Computed values

PBEsol+D3 predicts that hexagonal ordered CdS₀.₅Se₀.₅ (space group P-6m2, hexagonal) has a volume of 20.8 Å³/atom.
PET-OMat-S (machine-learned potential) gives Hf4CN3 (space group R-3m) (+2% uniaxial strain along [0001]) a volume of 12.0 Å³/atom.
PET-OMat-S (machine-learned potential) gives monoclinic BaEuNi₄P₄ (space group C2/m, monoclinic) ((100) in-plane biaxial strain of +2.4%) a volume of 17.3 Å³/atom.
DFT (PBEsol) gives orthorhombic ordered Sn₀.₅Si₀.₅O₂ (space group Cmmm, orthorhombic) ((001) in-plane biaxial strain of -2%) a volume of 9.7 Å³/atom.
DFT-LDA gives orthorhombic ordered AlP₀.₇₅As₀.₂₅ (space group Amm2, orthorhombic) ((001) in-plane biaxial strain of -1.2%) a volume of 20.5 Å³/atom.
DFT (PBE) predicts that trigonal HfMoN₂ (space group P-3m1, trigonal) has a volume of 11.0 Å³/atom.
PW91 predicts that LiHg2Si2 (space group P4/mbm) has a volume of 20.0 Å³/atom.
DFT (PBEsol) gives trigonal In₂GaP₂Bi (space group P3m1, trigonal) ((0001) in-plane biaxial strain of -1.5%) a volume of 26.7 Å³/atom.